Simulation summary

regular Hf atom (as a self-trapping site) near the interface of HfO2/SiO2 on Si(001) (model 2), 5.0 Å from interface 2 (first SiO2/HfO2 interface), on the a-HfO2 side, 6 O in the site's coordination shell by TASK (remark: one site in one model; shallow levels aren't counted) => stable charge state throughout the Si band gap 0.00 e
Si_2O≡Si• dangling bond with added OH, near the SiO2/Si(001) interface, in the silicon, 1.3 Å away from interface 1 by HSE06 hybrid DFT (remark: one site in one model; shallow levels aren't counted; a lower structure may be missing; its depth differs with its charge) => stable charge state throughout the Si band gap 0.00 e
interstitial Si near the interface of Si4O5N2 on Si(001), 4.4 Å into the amorphous Si4O5N2 from interface 1, bonded to 1 N + 1 O at charge +2, bonded to 1 H + 1 N + 1 O + 1 Si at charge 0 by HSE06 hybrid DFT (remark: one site in one model; shallow levels aren't counted; the defect moves or rebonds away from this site) => stable charge state throughout the Si band gap 0.00 e
Si on Hf's site near the interface of Hf0.5Zr0.5O2/SiO2 on Si(001), 0.7 Å from interface 2 (first SiO2/Hf0.5Zr0.5O2 interface), on the a-Hf0.5Zr0.5O2 side, 6 O in the site's coordination shell by r2SCAN meta-GGA (remark: one site in one model; shallow levels aren't counted) => stable charge state throughout the Si band gap 0.00 e
N dangling bond (backed by two Si) with S in place of the N near the interface of Si2N2O on Si(001), d_int = 0.4 Å (in a-Si2N2O, from interface #1) by r2SCAN meta-GGA (remark: one site in one model; shallow levels aren't counted) => stable charge state throughout the Si band gap 0.00 e